Computed values

transition-state theory on HSE06-D3(BJ)//r2SCAN+rVV10 run on amorphous SiO2 with 4.1 OH per nm², reaction Ru(chd)(CO)3 → Ru(chd)(CO)2* + CO (Ru(chd)(CO)3 = tricarbonyl(1,3-cyclohexadiene)ruthenium) at a full inhibitor layer of trimethoxy(propyl)silane (bound by Si(nPr)(OMe)3 + H* → SiC5H13O2* + CH4O; 2.8 per nm²), less one molecule per cell,, 1.45 nm² cell, gas at 10 Pa (remark: not checked against measurements; an unconfirmed saddle; one patch of a glass that a learned potential made; the separated products may be too high; the slab has a lower form; with estimated vibrations) finished: log10 of the net rate per site in s⁻¹, ignoring competing reactions (150 °C) = -13.9, log10 of the net rate per site in s⁻¹, ignoring competing reactions (250 °C) = -11.5, log10 of the net rate per site in s⁻¹, ignoring competing reactions (350 °C) = -9.9